## tetragonal copper gallium telluride (110)/orthorhombic CsS (011) junction
r2SCAN+rVV10 with HSE06 band edges results
ΔEv (film relative to the substrate): 0.296 eV
ΔEc (film relative to the substrate): -1.21 eV

## tetragonal copper gallium telluride (110)/orthorhombic barium magnesium fluoride (010) junction
r2SCAN+rVV10 with HSE06 band edges results
ΔEv (film relative to the substrate): 5.90 eV
ΔEc (film relative to the substrate): -2.36 eV

## B2 HoMg (110) on top of rhombohedral cesium oxide (0001)
r2SCAN+rVV10 with HSE06 band edges results
remark: this method failed a lab check: a barrier's change between two metals on one substrate; 4f levels left out
Schottky barrier to the conduction band: 1.65 eV
Schottky barrier to the valence band: 0.619 eV

## cubic TmAu (111)/pyrite-type ruthenium diselenide (100) junction
r2SCAN+rVV10 results
remark: this method failed a lab check: work of separation
interface separation energy: 2.71 J/m2

## Ca2O3Sc in Immm
r2SCAN, for its lowest face results
γs: 0.66 J/m2
workfunction ϕ: 3.03 eV

## orthorhombic Nb3B4 (001)/tin selenide (010) [Cmcm] junction, lattice match 2
r2SCAN+rVV10 results
shortest distance across the interface: 2.62 Å
dipole-induced potential shift at the interface: 0.326 eV

## Cd0.6875Zn0.3125Se/Cd0.3125Mg0.6875S0.4375Se0.5625 heterojunction on a (001) InP substrate
HSE06 + SOC results
ΔEc (second layer relative to the first layer): 0.664 eV
ΔEv (first layer relative to the second layer): 0.738 eV
calculated band gap of the first layer: 1.56 eV
calculated band gap of the second layer: 2.96 eV

## orthorhombic platinum dioxide (110)/cubic cadmium telluride (110) junction
r2SCAN+rVV10 results
interface separation energy: 1.57 J/m2
shortest distance across the interface: 2.18 Å
dipole-induced potential shift at the interface: 2.22 eV

## R-3m B6O(10-11) on Fddd RuGa2(111)
r2SCAN+rVV10 with HSE06 band edges results
ΔEv (film relative to the substrate): -1.60 eV
ΔEc (film relative to the substrate): 0.615 eV

## cubic titanium nitride (100)/tetragonal Ba3TiS5 (001) junction
r2SCAN+rVV10 results
shortest distance across the interface: 2.36 Å
dipole-induced potential shift at the interface: 0.857 eV

## cubic indium arsenide (100)/cubic silicon (100) junction
r2SCAN+rVV10 with HSE06 band edges results
ΔEv (film relative to the substrate): -0.00800 eV
ΔEc (film relative to the substrate): -0.833 eV
experimental value: the interface of Si with InAs: valence band offset 0.15 eV (Si's edge is the higher, (110) face, amorphous Si on InAs(110), photoemission)

## Ag(001) on Nb2O5(100) (B-type pentoxide structure)
r2SCAN+rVV10 results
interfacial distance: 2.16 Å

## BaCdSbF in P4/nmm
derived from HSE06 and from an estimate of the branch point (r2SCAN+rVV10) results
shifted BPE referenced to the top of the valence band: -0.207 eV

## Cd0.9375Zn0.0625Se/Hg0.25Cd0.5625Mg0.1875Se heterojunction on a (001) Zn0.125Cd0.875Se substrate
HSE06 + SOC results
ΔEc (second layer relative to the first layer): -0.138 eV
ΔEv (first layer relative to the second layer): -0.0184 eV
calculated band gap of the first layer: 1.41 eV
calculated band gap of the second layer: 1.25 eV

## hexagonal SrAgP (0001)/hexagonal lithium phosphide (10-10) junction
r2SCAN+rVV10 with HSE06 band edges results
ΔEv (film relative to the substrate): 1.51 eV
ΔEc (film relative to the substrate): 1.16 eV

## rhombohedral antimony (0001)/tetragonal molybdenum dioxide (101) junction
r2SCAN+rVV10 results
interface separation energy: 0.784 J/m2
shortest distance across the interface: 2.72 Å